PtAu (P-6m2) was studied in EAM (force field) (remark: doubtful: it relaxed to a cell whose proportions differ from the given one's by over 8%), where its shear modulus (Hill average) equals 40.23 GPa, its Young's modulus (Hill average) equals 111.6 GPa, its energy relative to the CuPt type structure equals 16.32 meV/atom, its Poisson's ratio (Hill average) equals 0.388, its longitudinal speed of sound in a polycrystal equals 3.395 km/s and its transverse speed of sound in a polycrystal equals 1.455 km/s.

Within MACE-MPA-0 (machine-learned potential), CaTiFe4 (F-43m) is found to have a shear modulus (Hill average) of 43.07 GPa, a Young's modulus (Hill average) of 114.4 GPa, an elastic constant C11 of 153.5 GPa, an elastic constant C12 of 89.41 GPa and an elastic constant C44 of 52.51 GPa.

In3P2Sb (P3m1) was studied in DFT (LDA), where its shear modulus (Hill average) equals 27.33 GPa, its Young's modulus (Hill average) equals 71.11 GPa, its elastic constant C11 equals 100.1 GPa, its elastic constant C12 equals 41.88 GPa, its elastic constant C13 equals 34.97 GPa and its elastic constant C33 equals 112.3 GPa.

Within MACE-MPA-0 (machine-learned potential), Ta2Al3C4 (P63/mmc) is found to have a shear modulus (Hill average) of 125.4 GPa, a Young's modulus (Hill average) of 319.6 GPa, an elastic constant C11 of 455.3 GPa, an elastic constant C12 of 187.9 GPa, an elastic constant C13 of 145.5 GPa and an elastic constant C33 of 309.2 GPa.

NbTiGe2 (Pmmm) was studied in PET-OMat-S (machine-learned potential), where its shear modulus (Hill average) equals 49.59 GPa, its Young's modulus (Hill average) equals 132.3 GPa, its highest zone-centre vibration of the computed cell equals 298.2 cm⁻¹, its Poisson's ratio (Hill average) equals 0.335, its longitudinal speed of sound in a polycrystal equals 5.294 km/s and its transverse speed of sound in a polycrystal equals 2.640 km/s.

Within PET-OMat-S (machine-learned potential), HfZn (Pm-3m) is found to have a shear modulus (Hill average) of 42.03 GPa, a Young's modulus (Hill average) of 112.3 GPa, an elastic constant C11 of 137.8 GPa, an elastic constant C12 of 102.7 GPa, an elastic constant C44 of 74.44 GPa and a Poisson's ratio (Hill average) of 0.336.

Within GFN1-xTB (tight binding), SiGe (R-3m) (on the lattice of SiSn) is found to have a shear modulus (Hill average) of 27.22 GPa, a Young's modulus (Hill average) of 70.43 GPa, an elastic constant C11 of 93.02 GPa, an elastic constant C12 of 39.09 GPa, an elastic constant C13 of 37.89 GPa and an elastic constant C33 of 96.53 GPa.

ordered Al0.5Ga0.5N (P4/mmm) (in the unit cell of ScGaN2) was studied in DFT (PBEsol), where its shear modulus (Hill average) equals 87.13 GPa, its Young's modulus (Hill average) equals 207.3 GPa, its elastic constant C11 equals 327.0 GPa, its elastic constant C12 equals -83.17 GPa, its elastic constant C13 equals 96.51 GPa and its elastic constant C33 equals 130.6 GPa.